Calculations on a hydrogen–hydrogen defect pair (Hᵢ–Hᵢ) in quartz (silicon(IV) oxide) (space group P3₂21) (charge -1, spin 1/2, about C2 symmetry, nucleus: O with 2 Si at 1.58 to 1.73 Å, 2.23 Å from the atom with the most spin, mean of 2 alike) with DD-PBE0 on HSE06 geometries (remark: this charge is never the stable one) yield an isotropic hyperfine interaction with the oxygen-17 nucleus of 3.41 MHz, an anisotropic ¹⁷O hyperfine coupling constant b (A∥ = a + 2b) of -5.17 MHz, a ¹⁷O quadrupolar coupling constant CQ of -4.77 MHz and a net spin within the atom's Voronoi cell of 0.023 electrons.
Calculations on manganese replacing hafnium (Mn_{Hf}) in monoclinic hafnium(IV) oxide (space group P2₁/c) (charge -1, spin 2, about C1 symmetry, nucleus: O with 2 Hf at 1.99 to 2.06 Å and 1 Mn at 2.15 Å, 2.15 Å from the atom with the most spin) with HSE06 yield an isotropic hyperfine interaction with the oxygen-17 nucleus of -13.5 MHz, an anisotropic ¹⁷O hyperfine coupling constant b (A∥ = a + 2b) of -1.98 MHz, a ¹⁷O quadrupolar coupling constant CQ of -1.09 MHz, an electric field gradient asymmetry parameter of 0.65, a net spin within the atom's Voronoi cell of 0.063 electrons and a Ns↑ − Ns↓ in the atom's PAW sphere of 0.006 electrons.